Computed values

Formula  Symmetry  Case  Functional  Result  observed
Sn3Be8PdSi4As16  I-4  -  DFT (r2SCAN)  formation energy -0.22 eV/atom  -
Sc3Te2Se2  C2/m  -  DFT (r2SCAN)  density 5.05 g/cm³; energy above competing phases 44 meV/atom; cohesive energy 4.76 eV/atom; states at Fermi level 0.43 per eV per atom  -
kravtsovite (Ag2PdS)  -  -  DFT (r2SCAN)  formation energy -0.20 eV/atom  -
BiTiRuO6  P312  -  DFT (r2SCAN)  net magnetic moment 0.00 μB/atom  -
KTiIO6  P312  -  hybrid DFT (HSE06)  theoretical least direct gap 4.03 eV  -
Heusler InPd2Tm  -  (110)-oriented surface  the study of adsorption in HSE06 (starting from r²SCAN's structures)  adsorption energy of H by HSE06 -0.42 eV; adsorption energy of S by HSE06 -2.036 eV; adsorption energy of H less that of S by HSE06 1.62 eV  -
PbIn5  Cmmm  (131)-oriented surface  DFT (r2SCAN)  surface energy 0.34 J/m2  -
BiInS3  P21/m  Si on Bi's site  the study of a defect in HSE06 (in r²SCAN+rVV10's lattice)  defect's donor level by HSE06, below the conduction-band bottom 0.20 eV; defect's acceptor level by HSE06, above the valence-band top 1.80 eV; defect's deepest level by HSE06, from the nearer band edge 0.20 eV  -
Tl4SiS4  Cc  -  G0W0 with spin-orbit coupling  theoretical band gap 2.68 eV  Tl4SiS4 (phase not stated): band gap 2.2 eV
Bi4As3Te  Pm  -  r²SCAN+rVV10  formation energy -0.02 eV/atom  -
Rb2SiSb2  Ibam  -  DFT (r2SCAN)  bulk modulus 17 GPa  -
AlTi8C4  I4/m  -  DFT (r2SCAN)  net magnetic moment 0.00 μB/atom  -